Simulation summary

When bcc Hf is calculated with r2SCAN+SOC, the density of electronic states g(E) within roughly 0.2 eV on either side of the Fermi level is 1.878 states/eV per atom and the average electron speed at the Fermi level is 3.771 10⁵ m/s.